First-principles data

Crystal, System, Method, Remark, net number of Ru atoms deposited per unit area per cycle at 200 °C [atoms/nm²], net number of Ru atoms deposited per unit area per cycle at 300 °C [atoms/nm²]
"thermal ALD of Ru on Ru(0001) from Ru(acac)3, then NH3, then H2", "doses: 10 Pa for 2 s then 100 Pa for 10 s then 100 Pa for 10 s, with 5 s purges, acac: acetylacetonate", a mean-field microkinetic model on rev-vdW-DF2 (worse than guessing on published processes), "this model missed its lab check; the model has no sink for the precursor's carbon, so any that stays limits growth; self-limited growth, with solid C favoured", 0.23, 0.41